Simulation summary

With CCSD(T)//ωB97X-D3(BJ), we obtain for the gas-phase ligand redistribution reaction SiH(CH$_{3}$)$_{2}$(N(CH$_{3}$)$_{2}$) + AlH$_{3}$ → SiH$_{2}$(CH$_{3}$)(N(CH$_{3}$)$_{2}$) + AlH$_{2}$(CH$_{3}$) (remark: not checked against measurements) a heat of reaction ΔH at 298 K of 3.3 kJ/mol.
With r²SCAN+rVV10//rev-vdW-DF2, we obtain for NH$_{2}$NH(ads) on Rh(211) precovered with cyclopentadienyl (Cp) groups at 1.7 per nm² (lateral cell area: 1.78 nm²) (remark: the same calculation in rev-vdW-DF2 missed its lab check on clean surfaces; the search may have missed a lower arrangement of the layer; the clean surface was searched harder than the layer; the slab's lower magnetic state isn't used; the clean surface's cell may differ in width) an adsorption energy difference from the bare surface (positive if weaker) of 0.29 eV.
Calculations on an In atom (bonded to 5 O; 2.70 Å from the defect) at interstitial H (charge +1; as a hydroxyl; nearest metals Zn at 2.5 Å, Zn at 2.5 Å, In at 2.7 Å, In at 2.7 Å and In at 2.7 Å) in amorphous In-Ga-Zn oxide (In:Ga:Zn = 1:1:2) with r2SCAN (remark: such values missed their lab check, which had only other elements; a learned potential made the glass; includes a lasting rearrangement of the glass) yield a nuclear quadrupole interaction constant C_Q(¹¹⁵In) of -259 MHz and an asymmetry parameter η of the electric field gradient tensor of 0.71.
Calculations on the band of the torsion of OH bonded to Ga (one mode per cell) at the reacting site after the step O-H* + SiMe3(NMe2) → O-SiMe3* + HNMe2 on (110) surface of GaAs with one OH group bonded to each outermost gallium and one hydrogen atom to each outermost arsenic (A$_{cell}$ = 1.4 nm²) with rev-vdW-DF2 (remark: not checked against measurements; the product may have lower forms) yield an I$_{IR}$ per cell (E ⊥ surface) of 11 km/mol.